Computed values

We ran PBEsol on an uncharged 180° domain wall in an SnS-type monolayer of GeSe (at +2% strain along the armchair axis with the other axis held, started on a row with an upper metal, two walls per 10 cells) (remark: not checked against measurements; the wall may be at a saddle, and functionals differ widely) and found that its domain-wall energy per unit length (negative when stripes are favoured) is 46.86 meV/Å, its DW width, steepest-gradient estimate between rows is 8.8 Å and its maximum polar displacement within a domain as a fraction of the single-domain value is 0.95.
We ran r2SCAN+rVV10 on an uncharged 180° domain wall in an NbOI2-type monolayer of NbOClI (Cl and I on alternate bridges, with the metals paired across Cl) (started between two pairs of chains, two walls per 2 cells) (remark: not checked against measurements; the wall may be at a saddle, and functionals differ widely) and found that its domain-wall energy per unit length (negative when stripes are favoured) is -0.02 meV/Å and its maximum polar displacement within a domain as a fraction of the single-domain value is 0.99.